Compound & Symmetry & Functional & Formation energy [eV per atom] \\
\hline
Mg$_2$Zr$_3$As$_5$ & C2/m & r2SCAN meta-GGA & -1.04 \\